At the r2SCAN+rVV10 level, a surface O atom (bonded to 2 Hf, and to Hf of the adsorbate; 0.2 Å below the adsorbate-free surface's top heavy atom) beside the adsorbed product of the step O-Hf(NEtMe)3* + H2O → O-Hf(NEtMe)2(OH)* + HNEtMe (earlier: Hf(NEtMe)4 binds at O-H and loses NEtMe as HNEtMe) on OH-terminated m-HfO2(001) (7.6 bridging OH nm⁻²) (coverage 0.95 per nm²) (remark: the product may have lower forms) shows a minimum bond distance r_min(O–Hf) of 2.02 Å, a largest bond length d(O–Hf) of 2.10 Å and a length of the O-Hf bond to the adsorbed species of 2.21 Å.
According to HSE06-D3(BJ)//r2SCAN+rVV10, the etch step *AlCl + *O + HF(g) + H2O(g) → *AlCl-F + *O-H + H2O(g) (HF splitting its H-F bond over AlCl and O, with H2O as the proton's relay) on chlorinated (0001) face of α-phase Al2O3 with surface densities of 5.1 nm⁻² for terminal Cl and 5.1 nm⁻² for μ-OH (1.37 nm² cell) (remark: not checked against measurements; a barrierless path may exist; a higher saddle may lie on the way; the saddle covers only a later part of the step; the saddle covers only part of the step) has a reverse activation energy relative to the adsorbed products of 0.60 eV.
At the rev-vdW-DF2//r2SCAN+rVV10 level, the reaction Ru(tmm)(CO)3 → Ru(tmm)(CO)2* + CO (Ru(tmm)(CO)3 = tricarbonyl(trimethylenemethane)ruthenium) at a full inhibitor layer of acetic acid (bound by AcOH + OH* → C2H3O2* + H2O; 3.8 per nm²) on non-crystalline RuO2 skin on Ru(0001) carrying 3.8 OH groups per nm² (native oxide of ruthenium, modelled) (1.57 nm² cell) (remark: not checked against measurements; from a constrained structure, not a true saddle; its electronic state is in doubt; one patch of a glass that a learned potential made; the true top may be higher) shows a transition-state energy relative to the separated reactants of 1.15 eV, a ΔE‡ (from the adsorbed state) of 1.88 eV and an ETS(inhibited) − ETS(uninhibited), each at its best site of 0.56 eV.
According to ωB97M-V/SMD//B3LYP-D4, the second transition state in the aqueous cleavage of the Si-Ge bond of Si(OSiH3)2(GeH3)-GeH3 (a cluster model of SiGe under its native oxide) by F⁻ (3 further explicit waters, etchant at 1 mol/L, associative path; at this point: Si-Ge breaks) has a Si-Ge WBO (bond to leaving group) of 0.30, an IAO-derived charge of the silicon center of 1.47 e and a charge of the departing Ge atom in the intrinsic atomic orbital basis of -0.27 e.
At the rev-vdW-DF2 level, the reaction Mo(NH2)(Cp)* → Mo(Cp)* + NH2* on Mo/N-terminated β-Mo2N(001) shows a length of the breaking Mo-N bond in the transition state of 2.76 Å, an abs(ν_imag) at the TS, rigid slab of 176 cm-1, a net Bader charge on the adsorbate in the activated complex of -0.44 e and a change in forward activation energy on including zero-point energy of -0.03 eV.
According to HSE06-D3//r2SCAN+rVV10, acetylacetone (enol) adsorbed on dried amorphous SiO2, with strained, exposed Si and 1.4 free OH per nm² (coverage 0.69 per nm², reacted: split into C5H7O2 (on Si) and H (on O), 1 O-H bond opened) (remark: the same calculation in r2SCAN+rVV10 missed its lab check; one small patch, and a learned potential made the glass; the surface is metastable, as it has a lower form; other products may be lower) has an E_ads for reactive adsorption from the gas phase (negative if exothermic) of -2.66 eV.
According to r2SCAN+rVV10, wurtzite Al0.67Sc0.33N doped with 12.5% B on the cation sites (stress-free, one quasi-random Al26Sc16B6N48 cell) has a volume/cation of 22.22 Å³, a ratio of lattice constants c/a of 1.510 and an average internal parameter u of 0.4077.
At the HSE06 + Boltzmann transport with a constant mean free path level, L12 YPd3 (Pm-3m) (r2SCAN structure) (remark: the same calculation in r2SCAN missed its lab check) shows an effective carrier density derived from the magnitude of the averaged Hall coefficient at 295 K of 4.90 ×10²² cm⁻³ and a μH/λ at 295 K (mean free path λ in nm) of 0.761 cm²/(V s).
At the CCSD(T)//ωB97X-D3(BJ) level, the gas-phase dissociative electron attachment e⁻ + Ge(OMe)2 → Ge(OMe) + OCH3⁻ (remark: not checked against measurements) shows a thermochemical threshold at 0 K of 2.50 eV.
According to PBE0-D3(BJ)/SMD//B3LYP-D4, the H3PO4 + Ge(OH)(GeH3)3 reaction leading to H2O + P(O)(OH)2(OGe(GeH3)3) in an aqueous medium (undissociated molecules at 1 mol/L in pure water, no explicit solvent) (remark: checked against only a few measurements) has a reaction Gibbs energy ΔrG at 25 °C of -16.4 kJ/mol.
According to PBEsol ΔSCF on r2SCAN geometries, the (V_O + Si_Hf) complex in ordered Hf0.5Zr0.5O2 (Pc) (polar orthorhombic phase, Hf and Zr in alternate (001) planes, charge +2, on the O site with 2 Hf at 2.04 to 2.14 Å and 1 Zr at 2.17 Å, atom: Hf with 6 O at 2.05 to 2.17 Å, 2.3 Å from the defect) (remark: such values missed their lab check, which had only other elements; the frozen core may make Hf's shifts 10 to 20% too large) has a Hf 4f XPS chemical shift relative to the defect-free host of 0.45 eV.
At the HISS level, one absorbed water molecule (undissociated or split into a hydroxyl pair) in amorphous InGaZnO4 prepared at a cooling rate of 3 K/ps (at a site beside a void where it rests at charge 0 as two hydroxyls, with O bonded to Zn at 1.94 Å, Zn at 2.10 Å, In at 2.24 Å, and O bonded to Zn at 2.13 Å, In at 2.23 Å, In at 2.26 Å) (remark: a learned potential made the glass; not checked against measurements, and a related check on crystals missed; one site in one model) shows an energy of the dissociated state (two OH groups) relative to the molecular state of -0.67 eV.
At the r2SCAN+rVV10 level, the reaction MoOF4 → MoOF3* + F* at a full inhibitor layer of acetic acid (bound by AcOH + NH2* → C2H3O2* + NH3; 4.3 per nm²), less one molecule per cell, on amorphous Si3N4 with 4.3 NH2 and 4.3 NH per nm² (1.16 nm² cell) (remark: not checked against measurements; from a constrained structure, not a true saddle; its edge-sharing tetrahedra may be unusually reactive; one patch of a glass that a learned potential made; the slab has a lower form; the true top may be higher) shows a transition-state energy relative to the separated reactants of -0.32 eV, a ΔE‡ (from the adsorbed state) of 0.94 eV and an ETS(inhibited) − ETS(uninhibited), each at its best site of 0.14 eV.
At the ωB97M-V//ωB97X-D3(BJ) level, the gas-phase dissociation Co(CO)3(NO) → Co(CO)3 + NO (remark: not checked against measurements; spin-contaminated) shows a dissociation energy at 0 K of 1.57 eV.
According to B3LYP-D4/C-PCM with no outer waters, [Ti(HPO4)(OH)3(H2O)2]⁻ in aqueous solution (distorted octahedral, singlet, ligand bound by 1 phosphoryl O, protonated at phosphoryl O; ligand, in any protonation state: phosphate) has a r(O–H) for the most positive H of 0.972 Å, a zero-point energy of 303.9 kJ/mol and a CN_Ti of 6.
At the r2SCAN meta-GGA level, the (H_i + Na_Zn) complex in wurtzite zinc(II) oxide (P6_3mc) (charge 0) shows a Zn Bader charge (one atom, 4.8 Å from the defect center) of 1.27 e.
According to DD-PBE0, Cl on O's site in amorphous In2O3 (at an O site originally bonded to In at 2.05 Å, In at 2.11 Å, In at 2.20 Å, In at 2.23 Å) (remark: a learned potential made the glass; not checked against measurements; one site in one model) has an incorporation energy of ½Cl2 into the O vacancy (initial charge 0, final charge +1, Fermi energy at the CBM, negative if exothermic) of -1.03 eV and an incorporation energy of ½Cl2 into the O vacancy (initial charge +2, final charge +1, Fermi energy at the CBM, negative if exothermic) of -1.33 eV.
According to HSE06 on r2SCAN geometries, an O atom (bonded to 3 In and 1 Zn; 2.84 Å from the defect) at an O vacancy (charge +2; the missing O was bonded to 1 In, 1 Ga and 2 Zn; nearest metals Zn at 1.7 Å, Zn at 2.1 Å, Ga at 2.3 Å, In at 2.7 Å and Zn at 3.1 Å) in amorphous indium gallium zinc oxide with an atomic ratio of In:Ga:Zn = 1:1:4 (remark: such values missed their lab check; a learned potential made the glass) has a ¹⁷O QCC (C_Q) of 2.35 MHz.
At the HSE06 hybrid DFT level, V_Sn-mediated W_Sn diffusion in rutile stannic oxide (path: the lowest for long-range travel along one line, charge -2) (remark: not checked against measurements) shows a migration energy barrier of 4.06 eV, a volume of migration, defined as +∂Em/∂p of 3.5 Å³, a rate of change of the diffusion barrier with equibiaxial tensile strain in the (001) plane of -109 meV/%, a (∂Em/∂ε)_min over orientations, uniaxial stress along [100], tension positive of -86 meV/% and a maximum strain derivative of the migration barrier over orientations, uniaxial stress along [100] (tensile strain positive) of 41 meV/%.
According to RPBE//rev-vdW-DF2, the reaction CH3CH* → CH3* + CH* on Si-terminated tetragonal WSi2(112) (remark: the surface itself rearranges) has a transition-state energy relative to the adsorbed reactant of 1.87 eV.
At the HSE06 hybrid DFT level, polar o-ZrO2 with 6.25% of the cations replaced by Pb and 3.12% of the O sites left vacant as compensation (stress-free, one quasi-random Zr30Pb2O62 cell) (remark: not checked against measurements) shows a bulk modulus (Voigt–Reuss–Hill average) of 178 GPa and a Hill average of the shear modulus, μH of 94 GPa.
At the r2SCAN meta-GGA level, 3C-SiC (F-43m) with B on 6.25% of the C sites (3.0×10²¹ cm⁻³) (periodic array of neutral dopants, at the undoped r2SCAN lattice, no spin-orbit coupling) (remark: the same calculation in HSE06 missed its lab check; the mass is rough, as the band is strongly mixed) shows a m*h,opt of 0.728 m0 and a Drude plasma frequency of 2.39 eV.
According to HISS + one-dimensional multiphonon theory with HSE06 coupling, Ti_Ga in zinc-blende gallium(III) arsenide (F-43m) (net spin 0 μB at charge +1 and 1 μB at charge 0) (remark: other routes probably dominate; such values missed their lab check badly, and real capture can be far faster) has a hole trapping cross-section at room temperature, direct multiphonon mechanism, trap charge 0 before capture of 8.3e-20 cm².
According to HSE06 hybrid DFT, an O vacancy near the interface of SiO2 on the polar faces of GaN (0.7 Å into the amorphous SiO2 from interface 1, the Ga face, (0001), of GaN against SiO2, at a site bonded to 2 Ga + 1 Si) (remark: one site in one model; a metastable level; this method missed its lab check) has a (+1/0) charge transition level above the VBM of amorphous SiO2 of 2.54 eV and a trap depth below the conduction band of amorphous SiO2, +1/0 transition of 4.93 eV.
At the scalar-relativistic r2SCAN level, an isolated neutral Ti–La atom pair (lowest electronic state found, classical scattering by the repulsive part of the potential, La striking Ti at rest, by laboratory energy) (remark: not checked against measurements) shows a nuclear stopping cross-section εn at an incident energy of 390 eV of 664 eV Å², a nuclear stopping cross-section εn at an incident energy of 1171 eV of 1240 eV Å², a nuclear stopping cross-section εn at an incident energy of 3902 eV of 2180 eV Å² and a nuclear stopping cross-section εn at an incident energy of 11706 eV of 3410 eV Å².
According to r2SCAN with a full core hole, an O atom (neighbours Ga at 1.84 Å (which has 4 O), In at 2.08 Å (5 O), In at 2.10 Å (5 O)) in amorphous ternary oxide containing indium and gallium in a mole ratio of 1 to 1 (defect-free, quenched sample 3, 1 eV broadening, energy scale calibrated to ZnO's measured peak) (remark: such values missed their lab check; a learned potential made the glass) has an E_onset (O K-edge, σ = 0.25 Mb) of 531.87 eV, an O K-edge XAS centroid (528–548 eV) of 538.73 eV, a X-ray absorption peak energy Ep (O K edge, 1st of 3 peaks) of 533.1 eV, a photon energy of O K-edge absorption peak 2 of 3 of 538.8 eV and a hν at O K-edge XAS peak 3 of 3 of 546.6 eV.
According to rev-vdW-DF2, the Si2H6* + Cl* -> SiH3SiH2* + HCl* step on the Si-terminated TaSi2(10-12) slab (remark: this method missed its lab check; an adsorbate has partly split; a lower path, on which other bonds change too, may exist) has an activation energy relative to the separately adsorbed reactants of 2.11 eV.
At the ωB97M-V//ωB97X-D3(BJ) level, the gas-phase ion-pair formation e⁻ + Mo(PhEt)(CO)2 → Mo(CO)2⁻ + PhEt⁺ + e⁻ (PhEt: ethylbenzene) (remark: not checked against measurements) shows a thermochemical threshold at 0 K of 10.56 eV.
According to harmonic transition-state theory on optB88-vdW//rev-vdW-DF2, the reaction Mo((CH3)3CN)2Cl2* + B* → Mo((CH3)3CN)2Cl* + BCl* on Mo(110) (remark: the same calculation in rev-vdW-DF2 missed its lab check on barriers; the barrier may be far too high, as the path may not begin at the reactant's lowest pose) has a log10 of the forward rate constant in s⁻¹ at 200 °C, per site at unit coverages of 0.2, a log10 of the forward rate constant in s⁻¹ at 300 °C, per site at unit coverages of 2.3, a log10 of the forward rate constant in s⁻¹ at 400 °C, per site at unit coverages of 3.9 and a log10(k_rev/s⁻¹) at 300 °C, per site at unit coverages of 6.3.
At the ωB97M-V//ωB97X-D3(BJ) level, gaseous TaI (name: tantalum monoiodide) shows a weight of Ta-centered 6s orbitals in the relaxed anion's excess-electron orbital of 79 %, a weight of Ta-centered 5d orbitals in the relaxed anion's excess-electron orbital of 8 %, a weight of I-centered 5p orbitals in the relaxed anion's excess-electron orbital of 5 %, a fraction of the relaxed anion's excess-electron orbital outside the occupied free-atom shells of 7 % and a r.m.s. radius of the attached electron's orbital in the geometry-optimised anion of 2.3 Å.
According to r2SCAN + harmonic transition-state theory, a Si dangling bond backed by two Si and one Ge near the interface of the HfO2/SiO2 stack on Si0.75Ge0.25(001) strained to Si (0.4 Å into the Si0.75Ge0.25 from interface 1, the upper (001) face of Si0.75Ge0.25 against SiO2, total charge +1, reaction: Si-H + H on an anion → bare Si + H2) (remark: one path at one site in one model; the reactants have a lower arrangement; only H's modes are counted; no tunnelling; the same calculation in HSE06 missed its lab check) has a hydrogen-to-deuterium isotope effect on the forward reaction rate at 125 °C of 5.1 and a hydrogen-to-deuterium isotope effect on the forward reaction rate at 400 °C of 2.8.
At the r2SCAN-D4//PBE0-D3(BJ) level, the gas-phase reaction SiMe4 + H2S → SiMe3(SH) + CH4 (remark: not checked against measurements; the barrier from the reactants' complex may be much higher) shows a Δ‡H (one step, 298 K, from separated reactants) of 197.5 kJ/mol.